Simulation summary

A nanosheet of ZnTeO₄ was studied in GGA-PBE, where its ionization energy equals 8.08 eV. A nanosheet of BiSbTe₃ was studied in revPBE, where its ionization energy equals 5.10 eV. A nanosheet of InScSTe₂ (-1% biaxial strain in its plane) was studied in LAK (remark: doubtful), where its ionization energy equals 5.19 eV. Within optB88-vdW, a sheet of HfSeTe (+2.4% biaxial strain in its plane) is found to have an ionization energy of 5.13 eV. Within HSE06@PBE, a sheet of Zr3Se4S2 is found to have an ionization energy of 6.21 eV. Within HSE, a nanosheet of WMoSe₃Te (remark: doubtful) is found to have an ionization energy of 5.66 eV. Within PBE0@PBE, a nanosheet of Bi₂InSbSe₆ (remark: doubtful) is found to have an ionization energy of 6.42 eV. A nanosheet of InGaSe₂ (on the lattice of InGaS2) was studied in HSE03 (remark: doubtful), where its ionization energy equals 5.70 eV. Within HSE, a sheet of Sb2S3 is found to have an ionization energy of 5.92 eV. Within HSE, a nanosheet of Zn₂PBr (remark: doubtful) is found to have an ionization energy of 4.75 eV. Within revTPSS, a nanosheet of Ga₄Se₃Te₃ (on the lattice of Sb4Se3Te3) (remark: doubtful: a control may not isolate what it is meant to, or may not be quite as described) is found to have an ionization energy of 5.26 eV. Within GGA-PBEsol, a nanosheet of BiSbSe₃ (-1% biaxial strain in its plane) is found to have an ionization energy of 5.54 eV. Within GGA-PBE, a nanosheet of Al₆TeS₂Se₃ (remark: doubtful) is found to have an ionization energy of 5.77 eV. Within PBE0@PBE, a nanosheet of WMoS₄ is found to have an ionization energy of 6.42 eV. Within DFT-LDA, a nanosheet of ZrSn₂Se₆ is found to have an ionization energy of 5.96 eV. Within optB88-vdW, a nanosheet of GST124 (GeSb₂Te₄) (remark: doubtful) is found to have an ionization energy of 5.46 eV. Within HSE, a sheet of BN (+0.8% biaxial strain in its plane) is found to have an ionization energy of 6.59 eV. Within MS2, a nanosheet of indium monosulfide (InS) is found to have an ionization energy of 6.59 eV. Within HSE06@PBE, a nanosheet of bismuth selenide (Bi₂Se₃) is found to have an ionization energy of 6.30 eV. A sheet of W3S4Se2 was studied in HSE (remark: doubtful), where its ionization energy equals 6.15 eV. Within PBEsol+D3, a nanosheet of cadmium iodide (CdI₂) (-3% biaxial strain in its plane) is found to have an ionization energy of 5.75 eV. A nanosheet of cobalt chloride (CoCl₂) (+3.6% biaxial strain in its plane) was studied in r²SCAN, where its ionization energy equals 7.11 eV. A nanosheet of KBiCl₄ was studied in PW91, where its ionization energy equals 7.54 eV. A nanosheet of Ga₃P₂N was studied in GGA-PBE, where its ionization energy equals 4.93 eV. A sheet of GeBiScTe4 was studied in DFT-LDA (remark: doubtful), where its ionization energy equals 5.82 eV. Within r²SCAN, a sheet of ZrSn2S3Se3 is found to have an ionization energy of 6.46 eV. Within WC, a nanosheet of tin monoxide (SnO) (+1% uniaxial strain along a shortest lattice vector) is found to have an ionization energy of 5.33 eV. Within GGA-PBE, a nanosheet of vanadium pentoxide (V₂O₅) (+1.2% uniaxial strain along a shortest lattice vector) is found to have an ionization energy of 8.78 eV. A nanosheet of tin disulfide (SnS₂) was studied in LAK, where its ionization energy equals 7.36 eV. A sheet of GaSe (+1.6% uniaxial strain along a shortest lattice vector, other dimensions held) was studied in GGA-PBEsol, where its ionization energy equals 5.84 eV. Within r²SCAN, a nanosheet of tungsten ditelluride (WTe₂) is found to have an ionization energy of 4.87 eV. Within HSE03, a nanosheet of titanium disulfide (TiS₂) (on the lattice of TiSe2) is found to have an ionization energy of 6.40 eV.